Calculated properties

| Formula | Symmetry | System | Theory | Result |
|---|---|---|---|---|
| rhombohedral GaAlP₂ | R3m, #160 | pressurized to 3 GPa | PBEsol | a 3.816 Å; unit cell dimension c 18.69 Å; calculated density 3.354 g cm⁻³; average nearest-neighbour interatomic distance 2.335 Å; shortest Al–neighbor distance in the first coordination shell 2.337 Å; largest Al–ligand distance in the first coordination shell 2.341 Å |
| triclinic CaCuV₄O₁₂ | P1̄, #2 | ε_biax = +0.75% in the (001) plane | PBE | calculated VBM–CBM gap 0.70 eV |
| ZnTiMoO6 | Cm | - | LDA | cell volume per atom 11.2 Å^3/atom |
| orthorhombic SrTaNb₂O₆ | Amm2, #38 | - | LDA | largest O–ligand distance in the first coordination shell 2.164 Å |